Computed values

1. aminated m-HfO$_{2}$(001) with 3.8 bridging NH$_{2}$/nm² and 3.8 bridging OH/nm², reaction [C6H6N]* + HfCl4 → Cl* + [C6H6N]HfCl3 at a full inhibitor layer of aniline (bound by aniline + NH2* → C6H6N* + NH3; 3.8 per nm²), 1.06 nm² surface unit cell, gas-phase pressure of 10 Pa: transition-state theory on rev-vdW-DF2//r²SCAN+rVV10 (remark: not checked against measurements; in the adsorbed product the ligand only bridges to the surface; the slab has a lower form; with estimated vibrations) E$_{A}$ (Arrhenius) for volatile product desorption at 250 °C 1.04 eV, log10 of the desorption rate constant of the gaseous product in s⁻¹ at 250 °C 9.3
2. clean tungsten (110) surface, reaction [C4H9S]* + Ta(NMe2)5 → NMe2* + [C4H9S]Ta(NMe2)4 (Ta(NMe2)5 = pentakis(dimethylamido)tantalum) at a full inhibitor layer of butanethiol (bound by BuSH → C4H9S* + ½ H2; 6.1 per nm²), 1.48 nm² surface unit cell, gas-phase pressure of 10 Pa: transition-state theory on rev-vdW-DF2//r²SCAN+rVV10 (remark: not checked against measurements; a surface atom is drawn up, over an unknown barrier; an inhibitor lifts off the surface, over an unknown barrier; from a constrained structure, not a true saddle; with estimated vibrations) activation energy of the reaction from the adsorbed state, from the local Arrhenius slope at 250 °C 10.28 eV, log10(k/s⁻¹) from the adsorbed state at 250 °C -89.5, log10 of the reactive sticking coefficient at 250 °C -105.6